First-principles data

amorphous SiO2 with 4.1 OH/nm², reaction [C11H19O2]* + Mo(CO)6 → [C11H19O2]Mo(CO)5* + CO at a full inhibitor layer of 2,2,6,6-tetramethyl-3,5-heptanedione (enol) (bound by Hthd + OH* → C11H19O2* + H2O; 1.4 per nm²), less one molecule per cell,, 1.45 nm² of surface per supercell
functional: r2SCAN+rVV10
remark: not checked against measurements; one patch of a glass that a learned potential made; other bonds change too; the slab has a lower form
reaction energy (from the separated reactants to the adsorbed products): 1.03 eV
reaction energy (from the separated reactants to the separated products): 1.27 eV

conversion of the ring species cyclo[C(CH)CHCHCHCH]* to cyclo[C(C)CHCHCHCH]* with release of H* onto Rh(211)
functional: rev-vdW-DF2
remark: not checked against measurements
reaction energy (each species adsorbed separately): -0.41 eV

SiOH* → OH* + Si* on Ru(0001)
functional: RPBE//rev-vdW-DF2
remark: not checked against measurements
reaction energy (each species adsorbed separately): 1.13 eV

reaction MoHCp(CO)2* → MoHCp(CO)* + CO* on Mo(110)
functional: optB88-vdW//rev-vdW-DF2
remark: this method puts whole depositions too far uphill
reaction energy (each species adsorbed separately): 0.24 eV

dissociation of adsorbed Ir(CH2CCH2) into Ir* and CH2CCH2* on Ir(111)
functional: optB88-vdW//rev-vdW-DF2
remark: this method puts whole depositions too far uphill
reaction energy (each species adsorbed separately): 0.17 eV

amorphous HfO2 with 6.7 OH/nm², reaction OH* + CF3C2H4SH → C3H4F3S* + H2O, 1.19 nm² of surface per supercell
functional: ωB97M-V//r2SCAN+rVV10
remark: not checked against measurements; one patch of a glass that a learned potential made
reaction energy (from the separated reactants to the adsorbed products): -0.95 eV
reaction energy (from the separated reactants to the separated products): 0.58 eV
desorption energy of the gaseous product: 1.53 eV

MoO2* dissociation to MoO* and O* on the Mo/N termination of β-Mo2N(001)
functional: optB88-vdW//rev-vdW-DF2
remark: this method puts whole depositions too far uphill
reaction energy (each species adsorbed separately): 1.48 eV

C2H2* + O* -> CHC* + OH* on Pt (111)
functional: r2SCAN+rVV10//rev-vdW-DF2
remark: not checked against measurements
reaction energy (each species adsorbed separately): 0.65 eV

the reaction NiCl2* → NiCl* + Cl* on Al/Ni-terminated NiAl(110)
functional: rev-vdW-DF2
remark: this method puts whole depositions too far uphill
reaction energy (each species adsorbed separately): 0.14 eV

elementary step C2H4* → CH2CH* + H* over the silicon-terminated (021) facet of C49-phase TiSi2 (axis convention a < c < b)
functional: optB88-vdW//rev-vdW-DF2
remark: not checked against measurements
reaction energy (each species adsorbed separately): -0.07 eV